Crystal & Space group & Case & Method & Remark & Result \\
\hline
p(2×2)-O/Ir(111) (0.25 ML, fcc hollow) & - & S atom (bonded to 3 Ir of the surface) of reacted COS (split into CO (on Ir) and S (on Ir)), θ = 0.98 nm⁻² & r²SCAN on r²SCAN+rVV10 geometries & other products may be lower & Bader charge on S in the ground state -0.15 e; Bader charge of S with the core hole (hole charge included) -0.26 e; increase in the adsorbate's Bader electron population with the core hole (an overestimate of the charge transfer) 1.11 \\
clean (110) surface of tungsten & - & S atom (bonded to 3 W of the surface) of reacted thiophene (split into C4H4 (on W) and S (on W)), θ = 0.88 nm⁻² & r²SCAN on r²SCAN+rVV10 geometries & other products may be lower & Bader charge on S in the ground state -0.85 e; Bader charge of S with the core hole (hole charge included) -0.65 e; increase in the adsorbate's Bader electron population with the core hole (an overestimate of the charge transfer) 0.83 \\
Ru(0001) surface with a 1/4 ML p(2×2) oxygen adlayer in hcp hollow sites & - & S atom (bonded to 2 H, and to Ru of the surface) of intact adsorbed H2S, θ = 0.99 nm⁻² & r²SCAN on r²SCAN+rVV10 geometries & - & Bader charge on S in the ground state 0.06 e; Bader charge of S with the core hole (hole charge included) -0.14 e; increase in the adsorbate's Bader electron population with the core hole (an overestimate of the charge transfer) 0.63 \\
bare Si(100), with buckled dimers (p(2×2)) & - & S atom (bonded to 2 C) of intact adsorbed thiophene, coverage 0.85 per nm² & r²SCAN on r²SCAN+rVV10 geometries & - & Bader charge on S in the ground state -0.03 e; Bader charge of S with the core hole (hole charge included) -0.01 e; increase in the adsorbate's Bader electron population with the core hole (an overestimate of the charge transfer) 0.44 \\
α-quartz SiO2 & P3221 & Al on Si's site next to S on O's site, charge -1, atom: S with 1 Si at 2.03 Å and 1 Al at 2.21 Å, part of the defect & r2SCAN & - & ground-state Bader charge of S -1.44 e \\
Mo(110)-(2×1) with 0.5 ML of O in threefold hollow sites & - & S atom (in CH3S; bonded to C, and to 3 Mo of the surface) of reacted MeSH (split into CH3S (on Mo) and H (on Mo)), θ = 0.89 nm⁻² & r²SCAN on r²SCAN+rVV10 geometries & other products may be lower & Bader charge on S in the ground state -0.47 e; Bader charge of S with the core hole (hole charge included) -0.39 e; increase in the adsorbate's Bader electron population with the core hole (an overestimate of the charge transfer) 0.77 \\